Computed values

compound, symmetry, theory, calculated VBM–CBM gap [eV]
monoclinic KCm2NbO6, "C2/m, monoclinic", HSE06, 4.19